Calculations on acac adsorbed on Ru(10-15) (acac: acetylacetonate) with RPBE//rev-vdW-DF2 (remark: the same calculation in rev-vdW-DF2 missed its lab check) yield a ΔE_f (vs. CH4(g), H2O(g), H2(g)) of 5.17 eV.